We ran PET-OMat-S (machine-learned potential) on layered antiperovskite Li₇O₂Br₃ (space group #139) and found that its wavenumber of the lowest-lying optical phonon at the Brillouin zone centre (negative if imaginary) is 69.32 1/cm, its isotropic average of the lattice thermal conductivity tensor at 300 K is 1.742 W m⁻¹ K⁻¹, its lattice thermal conductivity perpendicular to the c axis at 300 K is 2.079 W m⁻¹ K⁻¹, its c-axis component of the lattice thermal conductivity tensor at 300 K is 1.067 W m⁻¹ K⁻¹ and its orientation-averaged phonon thermal conductivity at 300 K for isotopically pure material is 1.757 W m⁻¹ K⁻¹. We ran r2SCAN+D4 on CdBe2S2Se (space group Imm2) (remark: doubtful) and found that its hole effective mass mh* harmonically averaged over directions is 0.770 mₑ. When ordered MgS₀.₆Te₀.₄ (space group #119) is calculated with LAK (remark: doubtful: it includes the strain energy of another functional's geometry), the formation enthalpy is -1.36 eV per atom. We ran r²SCAN on LaYCo (space group Immm) (at 4 GPa) and found that its wavenumber of the lowest-lying optical phonon at the Brillouin zone centre (negative if imaginary) is 56.68 1/cm.